DFT results

PET-OMAD-S (machine-learned potential) gives defect chalcopyrite ZnGa2Te4 (I-4) a mean atomic volume of 29.5 Å3/atom.